DFT results

Task: estimate the LDA result for CoHf2Mg [F-43m].
Answer: computed bandgap 0.00 eV

Task: estimate the r2SCAN result for SnCdGe2As4 [P1].
Answer: DOS within ~0.4 eV of E_F 0.194 states/eV per atom

Task: estimate the PET-MAD-S 1.6 (machine-learned potential) result for Ag2HgSSiTe3 [Cm].
Answer: average volume per atom 29.3 Å³/atom

Task: estimate the r2SCAN result for NiPd5Si6 [C2/m].
Answer: DOS within ~0.4 eV of E_F 0.332 states/eV per atom